Calculated properties

[DFT-PBEsol] MoCo2Al (Fm-3m) (remark: doubtful): spin polarization near the Fermi level = -5.17 %
[BEEF-vdW] Ga2Mn2Se5 (P-3m1) (remark: not the ground state; doubtful): spin polarization near the Fermi level = 22.39 %
[DFT-r2SCAN] Al5Cu4Mn (P4/mmm): spin polarization near the Fermi level = -13.25 %, largest single-site spin moment (m_max) = 2.575 μ_B
[DFT-r2SCAN] AlCr5Si4 (P4/mmm) (remark: doubtful): spin polarization near the Fermi level = -69.48 %
[DFT-PBEsol] Fe5Tl (P4/mmm): spin polarization near the Fermi level = -20.90 %, largest single-site spin moment (m_max) = 2.440 μ_B, M_orb for the most magnetic atomic species = 0.060 μ_B
[DFT (LDA)] Mg2ScMoO6 (C2/m) (remark: doubtful): spin polarization near the Fermi level = 54.07 %, largest single-site spin moment (m_max) = 0.647 μ_B
[MS-B86bl] Fe2MnSi (Fm-3m): spin polarization near the Fermi level = 99.96 %
[DFT-HSE06] Ba2RhSe6Zn (Fm-3m): spin polarization near the Fermi level = -78.93 %, largest single-site spin moment (m_max) = 0.326 μ_B
[DFT-PBEsol] IrMn7 (Fm-3m) (remark: doubtful): spin polarization near the Fermi level = 6.49 %
[MS-PBEl] Mn2Ni3 (R-3m): spin polarization near the Fermi level = -24.64 %
[MVS] Cr3Fe (Cmcm), -2.4% biaxial strain in the (001) plane, other dimensions held (remark: doubtful): spin polarization near the Fermi level = 41.34 %, largest single-site spin moment (m_max) = 2.276 μ_B
[DFT-PBEsol] CeFO (P6_3/mmc): spin polarization near the Fermi level = 99.88 %, largest single-site spin moment (m_max) = 0.903 μ_B
[DFT-PBEsol] Cu2P2U (P-3m1), +2.25% biaxial strain in the (10-10) plane: spin polarization near the Fermi level = 99.16 %, mean in-plane stress σ∥ (positive = tensile) = 5.182 GPa
[DFT-r2SCAN] P3-NaS2V, +2% uniaxial strain along [11-20], other dimensions held (remark: not the ground state): spin polarization near the Fermi level = 100 %
[DFT-PBEsol] Fe2Ge2Y (I4/mmm), +2.25% biaxial strain in the (001) plane, other dimensions held (remark: doubtful): spin polarization near the Fermi level = -40.13 %, magnetocrystalline anisotropy energy (positive for an easy axis) = -0.038 meV/atom, uniaxial magnetocrystalline anisotropy constant Ku (positive for easy axis) = -0.372 MJ/m³
[DFT (LDA)] CoPt7 (Fm-3m), +1% biaxial strain in the (001) plane: spin polarization near the Fermi level = -32.14 %, largest single-site spin moment (m_max) = 2.046 μ_B, magnetocrystalline anisotropy energy (positive for an easy axis) = -0.019 meV/atom, uniaxial magnetocrystalline anisotropy constant Ku (positive for easy axis) = -0.211 MJ/m³, M_orb for the most magnetic atomic species = 0.012 μ_B, strain energy per atom = 3.004 meV/atom
[rVV10] CoSe5Ta (Cmcm), on the lattice of TaCoTe5: spin polarization near the Fermi level = -21.59 %, largest single-site spin moment (m_max) = 0.509 μ_B
[DFT-r2SCAN] Al6Cr6Mn (Immm), on the lattice of MnCr6Ga6 (remark: doubtful): spin polarization near the Fermi level = 7.77 %
[DFT-HSE06] Co2Cu5Ni5 (C2/m), +1.5% biaxial strain in the (001) plane: spin polarization near the Fermi level = -16.96 %, largest single-site spin moment (m_max) = 2.223 μ_B
[DFT-r2SCAN] PaAsSe (P4/nmm) (remark: doubtful): spin polarization near the Fermi level = 74.41 %, VRH shear modulus G = 35.50 GPa, E_VRH = 92.11 GPa, stiffness matrix element C11 = 115.9 GPa, stiffness matrix element C12 = 95.06 GPa, stiffness matrix element C13 = 40.26 GPa
[LDA+U] CuSnF6 (P-31c): spin polarization near the Fermi level = -100 %, largest single-site spin moment (m_max) = 0.747 μ_B
[DFT-r2SCAN] CuCrO4 (Cmcm), +1.6% uniaxial strain along [100], other dimensions held: spin polarization near the Fermi level = -94.43 %, largest single-site spin moment (m_max) = 0.653 μ_B, strain energy per atom = 1.407 meV/atom, uniaxial stress (+ tensile, − compressive) = 2.865 GPa
[DFT-PBEsol] Ba2BiDyO6 (Fm-3m), at 8 GPa: spin polarization near the Fermi level = -98.16 %, largest single-site spin moment (m_max) = 4.893 μ_B
[DFT-PBEsol] RuCo2GeSi2 (Amm2), -1% uniaxial strain along [001]: spin polarization near the Fermi level = -27.31 %, largest single-site spin moment (m_max) = 0.663 μ_B, strain energy per atom = 0.713 meV/atom, uniaxial stress (+ tensile, − compressive) = -1.628 GPa